PBEsol ΔSCF on r2SCAN+rVV10 geometries gives an F atom (bonded to Hf of the surface; F-surface Hf 1.90 Å) of reacted NF3 (split into NO (with O from the slab, with no bond to the surface) and 3 × F (on Hf)) on fluorinated (001) surface of monoclinic HfO2 with a bridging F coverage of 7.6 nm⁻² (0.95 nm⁻² coverage) (remark: its lab check passed, but had no case like this; one of several forms of this termination; the surface is metastable, as it has a lower form; other products may be lower) a F 1s binding energy (referenced to the vacuum level of the adsorbate-free surface, calibrated to one measured line) of 689.75 eV.
r2SCAN ΔSCF on r2SCAN+rVV10 geometries predicts that an F atom (bonded to Si; one of 2 alike) of intact adsorbed SiF4 on clean anatase TiO2(101) (0.86 nm⁻² coverage) (remark: its lab check passed, but had no case like this; at best metastable, as a reacted form is lower) has a F 1s binding energy (referenced to the vacuum level of the adsorbate-free surface, calibrated to one measured line) of 691.54 eV.